Simulation summary

r2SCAN+rVV10 shifted to the HSE06 gap run on NaCu2VSe4 [P-42m] finished: ordinary refractive index at 589 nm = 3.08, refractive index n in the crystallographic c direction at λ = 589 nm = 2.54
r2SCAN+U shifted to the HSE06 gap run on InMoO4 [P21/c] finished: refractive index (589 nm, 5° from c) = 2.44, index of refraction for b-polarized light (589 nm) = 2.73, refractive index at 589 nm nearly parallel to a* = 2.94
r2SCAN shifted to the HSE06 gap run on KLiPbO3 [P21/m] finished: refractive index (589 nm, 29° from c) = 1.89, index of refraction for b-polarized light (589 nm) = 2.03, 589 nm refractive index along an indicatrix axis inclined at 47° to a = 2.07
r2SCAN shifted to the HSE06 gap run on monoclinic GeO2 finished: index of refraction for b-polarized light (589 nm) = 1.94, refractive index (589 nm, 23° from c) = 1.95, 589 nm refractive index along an indicatrix axis inclined at 11° to a = 1.99 [lab value: GeO2 (α-quartz type, P3121): refractive index 1.695 (in the basal plane)]
r2SCAN+rVV10 shifted to the HSE06 gap run on La2OBr3 [C2/m] finished: n(589 nm) nearly ⊥ ab = 2.43, 589 nm refractive index along an indicatrix axis inclined at 7° to a = 1.87, index of refraction for b-polarized light (589 nm) = 3.32
r2SCAN shifted to the HSE06 gap run on Fr3WH7 [Fmm2] finished: refractive index along the a axis at 589 nm = 1.96, index of refraction for b-polarized light (589 nm) = 1.97, refractive index n in the crystallographic c direction at λ = 589 nm = 1.94
r2SCAN shifted to the HSE06 gap run on YAuO3 [P21/m] finished: 589 nm refractive index along an indicatrix axis inclined at 16° to a = 2.16, index of refraction for b-polarized light (589 nm) = 2.52, refractive index (589 nm, 17° from c) = 2.54
r2SCAN+rVV10 shifted to the HSE06 gap run on Cs2ScI5 [I4mm] finished: ordinary refractive index at 589 nm = 1.96, refractive index n in the crystallographic c direction at λ = 589 nm = 1.93
r2SCAN shifted to the HSE06 gap run on BaPd3F9 [C2221] finished: refractive index along the a axis at 589 nm = 1.92, index of refraction for b-polarized light (589 nm) = 2.21, refractive index n in the crystallographic c direction at λ = 589 nm = 2.23
r2SCAN+rVV10 shifted to the HSE06 gap run on Sr4GeAs4 [P42/nmc] finished: ordinary refractive index at 589 nm = 3.45, refractive index n in the crystallographic c direction at λ = 589 nm = 3.46
r2SCAN+rVV10 shifted to the HSE06 gap run on BPSe4 [P222] finished: refractive index along the a axis at 589 nm = 2.85, index of refraction for b-polarized light (589 nm) = 2.83, refractive index n in the crystallographic c direction at λ = 589 nm = 2.72
r2SCAN+rVV10 shifted to the HSE06 gap run on SiP4H8 [P21/c] finished: 589 nm refractive index along an indicatrix axis inclined at 38° to a = 2.03, index of refraction for b-polarized light (589 nm) = 2.04, refractive index (589 nm, 51° from c) = 2.08
r2SCAN shifted to the HSE06 gap run on Y2MgS4 [Cmc21] finished: refractive index along the a axis at 589 nm = 2.59, index of refraction for b-polarized light (589 nm) = 2.53, refractive index n in the crystallographic c direction at λ = 589 nm = 2.51
r2SCAN+U shifted to the HSE06 gap run on CaCrF5 [P21/c] finished: refractive index (589 nm, 3° from c) = 1.48, refractive index at 589 nm nearly parallel to a* = 1.50, index of refraction for b-polarized light (589 nm) = 1.50
r2SCAN shifted to the HSE06 gap run on LaBi2IO8 [Cmmm] finished: refractive index along the a axis at 589 nm = 2.24, index of refraction for b-polarized light (589 nm) = 2.29, refractive index n in the crystallographic c direction at λ = 589 nm = 2.41
r2SCAN shifted to the HSE06 gap run on Ba2GeS3F2 [Pnma] finished: refractive index along the a axis at 589 nm = 2.13, index of refraction for b-polarized light (589 nm) = 2.14, refractive index n in the crystallographic c direction at λ = 589 nm = 2.04